[r2SCAN on r2SCAN+rVV10 geometries] bare Mo(110) slab, surface Mo atom (bonded to 10 Mo, and to 2 C and W of the adsorbate; 0.1 Å above the adsorbate-free surface's top heavy atom) beside intact adsorbed W(CO)6, surface concentration Γ = 0.89 nm⁻² (remark: partly dissociated, with a bond stretched by over 18%): Bader charge of Mo (ground state) = 0.47 e, Bader charge of Mo (with the core hole, counting its charge) = -0.01 e